Calculations on Al₂ScYN₄ (space group Pmmm) with DFT-PBE (remark: doubtful: it includes the strain energy of another functional's geometry) yield an energy of mixing from YSc3N4 and YAl3N4 in the Pmmm structure of 140.8 meV/atom.